- LiOH (P4/nmm, #129), (001) biaxial strain, ε = -1%: PET-OMat-S+D3(BJ) (machine-learned potential) elastic strain energy 0.596 meV/atom, average in-plane normal stress (+ tensile, − compressive) -1.066 GPa
- stannite-type SnZnCu2S4, (110) biaxial strain, ε = +2.25%: PET-OMat-S (machine-learned potential) elastic strain energy 7.982 meV/atom, average in-plane normal stress (+ tensile, − compressive) 2.741 GPa
- CoNaCl3 (Cmcm, #63), (001) biaxial strain, ε = +0.8%: MACE-MPA-0 (machine-learned potential) elastic strain energy 0.580 meV/atom, average in-plane normal stress (+ tensile, − compressive) 0.548 GPa
- β-InSe (P63/mmc), +1.5% biaxial strain in the (0001) plane: MACE-MPA-0+D3(BJ) (machine-learned potential) elastic strain energy 3.511 meV/atom, average in-plane normal stress (+ tensile, − compressive) 1.191 GPa
- CuCo8NbTi2 (Pmm2, #25), (001) biaxial strain, ε = +2%: MACE-MPA-0 (machine-learned potential) elastic strain energy 7.255 meV/atom, average in-plane normal stress (+ tensile, − compressive) 4.586 GPa
- In3AsSb2 (Imm2, #44), (001) biaxial strain, ε = +1.5%: r2SCAN+D3(BJ)-ATM elastic strain energy 2.868 meV/atom, average in-plane normal stress (+ tensile, − compressive) 0.930 GPa
- MoWO6 (P4mm, #99), (001) biaxial strain, ε = -1.5%: DFT (PBE) elastic strain energy 7.466 meV/atom
- Pb2SSe (R-3m, #166), +1.5% biaxial strain in (0001), no Poisson relaxation: DFT (PBEsol) elastic strain energy 4.482 meV/atom, average in-plane normal stress (+ tensile, − compressive) 1.774 GPa
- MoSe2, 2D sheet, -2.4% in-plane uniaxial strain perpendicular to the shortest lattice vector: DFT (PBEsol) elastic strain energy 6.893 meV/atom, uniaxial membrane stress (negative in compression) -2.918 N/m
- Pd2SiGe (P21), -3% uniaxial strain along [010]: PET-MAD-S 1.6 (machine-learned potential) elastic strain energy 5.603 meV/atom, uniaxial tensile stress (negative in compression) -4.111 GPa
- TiCr2S4 (C2/m, #12), uniaxial strain ∥ [001]: -1%: SevenNet-0 (machine-learned potential) elastic strain energy 0.518 meV/atom, uniaxial tensile stress (negative in compression) -0.951 GPa
- Pb4S2SeTe (R3m, #160), -3% biaxial strain in (0001), no Poisson relaxation: MACE-MPA-0 (machine-learned potential) elastic strain energy 17.64 meV/atom, average in-plane normal stress (+ tensile, − compressive) -3.362 GPa
- Ga3InTe4 (P3m1, #156), +1.5% strain along [1-100], no Poisson relaxation: rVV10 elastic strain energy 1.354 meV/atom, uniaxial tensile stress (negative in compression) 0.868 GPa
- La2ScInO6 (P21/c), -2.4% biaxial strain in the (001) plane: MACE-MPA-0 (machine-learned potential) elastic strain energy 12.71 meV/atom, average in-plane normal stress (+ tensile, − compressive) -6.127 GPa
- Fe3LaSi2 (P6/mmm, #191), (0001) biaxial strain, ε = -2.4%: MACE-MPA-0 (machine-learned potential) elastic strain energy 14.69 meV/atom, average in-plane normal stress (+ tensile, − compressive) -6.957 GPa
- AlGa5As6 (P3m1, #156), +2.4% biaxial strain in (0001), no Poisson relaxation: PET-OMAD-S (machine-learned potential) elastic strain energy 12.37 meV/atom, average in-plane normal stress (+ tensile, − compressive) 3.426 GPa
- Ga8SrBa (C2/m, #12), uniaxial strain ∥ [100]: +1%: PET-MAD-S 1.6 (machine-learned potential) elastic strain energy 0.540 meV/atom, uniaxial tensile stress (negative in compression) 0.790 GPa
- Ge3SiO8 (C2/m, #12), +2% strain along [001], no Poisson relaxation: rigid-ion Morse (force field) elastic strain energy 4.827 meV/atom, uniaxial tensile stress (negative in compression) 8.256 GPa
- CdZnSSe (P3m1), +3.6% uniaxial strain along [0001], other dimensions held: PET-OMAD-S (machine-learned potential) elastic strain energy 10.51 meV/atom, uniaxial tensile stress (negative in compression) 3.964 GPa
- Pt8Ge3Si5 (Pm, #6), (001) biaxial strain, ε = -1%: SevenNet-l3i5 (machine-learned potential) elastic strain energy 1.205 meV/atom, average in-plane normal stress (+ tensile, − compressive) -1.209 GPa
- Cu3Li (I4/mmm, #139), (110) biaxial strain, ε = -1%: PET-MAD-S 1.6 (machine-learned potential) elastic strain energy 1.383 meV/atom, average in-plane normal stress (+ tensile, − compressive) -1.923 GPa
- Nb5Ti2 (C2/m, #12), (001) biaxial strain, ε = +1%: MACE-MPA-0 (machine-learned potential) elastic strain energy 0.930 meV/atom, average in-plane normal stress (+ tensile, − compressive) 0.888 GPa
- Ti2Mo2Si3Ge (Pm, #6), (001) biaxial strain, ε = +0.5%: PET-OMAD-S (machine-learned potential) elastic strain energy 0.219 meV/atom, average in-plane normal stress (+ tensile, − compressive) 0.471 GPa
- BAs (P63/mmc, #194), +1% biaxial strain in (0001), no Poisson relaxation: r2SCAN+rVV10 elastic strain energy 5.063 meV/atom, average in-plane normal stress (+ tensile, − compressive) 4.352 GPa